We ran r2SCAN on Y interstitial in a-LaAlO₃ (charge +3, mean over cells) (remark: a learned potential made the glass) and found that its Bader charge of Y (at the transition state of migration) is 2.12 e, its net spin moment (at the transition state of migration) is 0.0 μB, its distance from Y to its nearest atom (at the transition state of migration) is 2.10 Å and its strain energy of the glass (at the transition state of migration) is 7.61 eV.